1. gas-phase dissociative electron attachment e⁻ + Ti(NMe2)(OH) → Ti(OH) + NMe2⁻: PBE0-D3(BJ)//ωB97X-D3(BJ) (remark: not checked against measurements; a ground state's spin is unsure) thermochemical threshold E$_{th}$(0 K) 3.09 eV
2. dissociative electron attachment to gas-phase AsH$_2$(vinyl) yielding C$_2$H$_3$⁻ and neutral AsH$_2$: CCSD(T)//ωB97X-D3(BJ) (remark: not checked against measurements) thermochemical threshold E$_{th}$(0 K) 2.34 eV
3. gas-phase dissociative ionization e⁻ + Nb(NMe2)5 → Nb(NMe2)4⁺ + NMe2 + 2 e⁻: r2SCAN-D4//ωB97X-D3(BJ) (remark: not checked against measurements) thermochemical threshold E$_{th}$(0 K) 6.82 eV
4. gas-phase dissociative ionization e⁻ + LaMe2(OH) → LaMe(OH) + CH3⁺ + 2 e⁻: CCSD(T)//ωB97X-D3(BJ) (remark: not checked against measurements) thermochemical threshold E$_{th}$(0 K) 12.39 eV